Computed values

PET-MAD-S 1.6+D3(BJ) (machine-learned potential) predicts that CdV2O6 in Fm-3m has a polycrystalline longitudinal sound velocity of 8.350 km s⁻¹, a shear sound speed (polycrystalline) of 4.443 km s⁻¹ and a Θ<sub>D</sub> (elastic) of 660.7 K. r2SCAN meta-GGA predicts that BaVO2S in Pmm2 (+1.5% uniaxial strain along [010]) has a mean density of states in a window of roughly ±0.2 eV centred on E<sub>F</sub> of 0.271 states/eV per atom, a spin polarization P close to the Fermi level of 99.08 % and a maximum local spin moment of 1.003 μ_B. PW91 predicts that a sheet of ordered Hf<sub>0.5</sub>Zr<sub>0.5</sub>S<sub>2</sub> (in-plane strain: -3%, biaxial) has a calculated E<sub>g</sub>^dir of 0.842 eV. DFT-LDA gives a sheet of GeSn<sub>2</sub>S<sub>3</sub>Se<sub>3</sub> a hole conductivity effective mass (directional harmonic mean) of 0.471 m0. HSE06@PBE predicts that Sr<sub>2</sub>ZrSnO<sub>6</sub> in P4mm, tetragonal has a calculated E<sub>g</sub>^dir of 4.768 eV. GLLB-SC gives Pb2MoWO8 in I-4 a hole conductivity effective mass (directional harmonic mean) of 1.448 m0. RPBE gives AuCuIn in F-43m, cubic a mean density of states in a window of roughly ±0.2 eV centred on E<sub>F</sub> of 0.424 states/eV per atom. DFT-LDA gives InGa<sub>2</sub>PAs<sub>2</sub> in P3m1, trigonal (ε_[11-20] = +2%, uniaxial) an energy difference ΔE with respect to the unstrained lattice of 2.686 meV/atom and an axial stress under uniaxial loading (tensile positive) of 1.862 GPa.